Calculated properties

Crystal; Symmetry; Case; Functional; Remark; Result
Zr3VS8; R-3m; two-dimensional (2D) nanosheet, 1 layer; r2SCAN+D3(BJ); -; energy of cleavage 0.33 J/m^2
Hf4ZrBN4; I4/m; -; SCAN+rVV10; -; density of states within about 0.4 eV of the Fermi energy 0.236 states/eV per atom
(110)-oriented Co3Ni2Si5 surface; P4/mmm; 3.9 Å film; HISS; doubtful; density of states within about 0.2 eV of the Fermi energy 0.284 states/eV per atom
(10-11)-oriented MoNi2 surface; P6/mmm; 10.2 Å film; BLYP; doubtful: it includes the strain energy of another functional's geometry; surface formation energy 1.78 J/m^2